Computed values

Within r2SCAN, ordered PtGe₀.₅Si₀.₅ [Pmn2₁] (+1% (010) biaxial strain) is found to have an electronic DOS in a window of about ±0.2 eV centered on the Fermi energy of 0.233 states/eV per atom. Within PBE, tin (Sn) [Imma] (under biaxial strain of -4.5% in the (001) plane, other dimensions fixed) (remark: doubtful) is found to have an energy difference ΔE with respect to the unstrained lattice of 52.46 meV per atom.